{"compound": "HfN", "space_group": "Fm3̄m", "system": "Os solute, rich limits set by the pure elements or spontaneous vacancies, ignoring other compounds", "method": "r2SCAN meta-GGA", "remark": "this method missed its lab check", "equilibrium activation energy of diffusion by Hf vacancies, from its most stable site (Hf-rich) [eV]": 3.49, "equilibrium activation energy of diffusion by N vacancies, from its most stable site (Hf-rich) [eV]": 3.17, "equilibrium activation energy of diffusion by Hf vacancies, from its most stable site (N-rich) [eV]": 2.60, "equilibrium activation energy of diffusion by N vacancies, from its most stable site (N-rich) [eV]": 5.82}